Simulation summary

According to PBEsol, PdTe2 (001) (space group Pa-3) (9.8 Å film) has a surface energy of 0.4 J/m².
According to r2SCAN, a chlorine substitutional on sulfur (next to 2 Zn) in MgCd2ZnS2O2 (space group Amm2) (1 in 8) (remark: doubtful: it includes the strain energy of another functional's geometry) has a substitution energy of 0.5 eV.
At the rSCAN level, a fluorine substitutional on oxygen (next to 2 Sn) in Ba2TiSnO6 (space group P4mm) (16.7% F) shows a calculated widest gap near the Fermi level of 2.098 eV and a calculated gap between filled and empty levels of 0.000 eV.
According to PBE+D3(BJ), Bi7SbTe12 (space group R3m) has a density of 7.762 g/cm³, a mean distance to the nearest neighbour of 3.080 Å, a lattice constant a of 8.743 Å, a lattice constant c of 30.21 Å, a mean distance from Bi to its 6 nearest neighbours of 3.153 Å and a mean distance from Sb to its 6 nearest neighbours of 3.099 Å.
At the PBE level, a germanium substitutional on gallium in Al3GaO6 (space group Cm) (1 in 4) shows a substitution energy of 2.6 eV.
At the PET-OMat-S (machine-learned potential) level, a neutral magnesium vacancy (site 1 of 3) in Mg3Zn4O7 (space group R3m) (42-atom cell, from the pure elements) shows a formation energy of 8.0 eV.
According to r2SCAN, InAgTe2 (space group P-421m) has a density of states within about 0.2 eV of the Fermi level of 0.197 states/eV per atom.
At the MACE-MPA-0 (machine-learned potential) level, a neutral magnesium vacancy (site 1 of 2) in C14 Mg2Y (space group P63/mmc) (36-atom cell, Y-rich) shows a formation energy of 1.2 eV.
According to PBEsol, a lead substitutional on magnesium (4-fold site) in Mg2AuZnSn2 (space group R3m) (1 in 8) (remark: doubtful) has a substitution energy of 1.0 eV.
At the PBEsol+D3 level, a neutral gallium self-interstitial in Ga2AlP2As (space group P3m1) (24-atom cell, from the pure elements) (remark: doubtful: it includes the strain energy of another functional's geometry) shows a formation energy of 2.6 eV.
According to r2SCAN+rVV10, Cs2TiCl3Br3 (11-20) (space group R3m) (11.1 Å film) has a surface energy of 0.2 J/m².
According to LDA (VWN), FeB-type HfSi (100) (space group Pnma) (10.3 Å film) (remark: doubtful: it includes the strain energy of another functional's geometry) has a surface energy of 2.7 J/m².
According to SevenNet-l3i5 (machine-learned potential), neutral oxygen in an interstitial position in hexagonal PtSn (32-atom cell, Sn-rich) has a formation energy of 0.0 eV.
At the PBE level, zinc-blende SiGe (110) (3.9 Å film, hydrogen-capped) shows an ionization energy of 5.1 eV.
According to PW91, the (010) surface of chalcostibite CuSbS2 (space group Pnma) (9.6 Å film) has a surface energy of 0.3 J/m².
At the LDA level, Ga2Al2As3Sb (11-20) (space group R3m) (8.3 Å film) shows an electron affinity of 4.1 eV.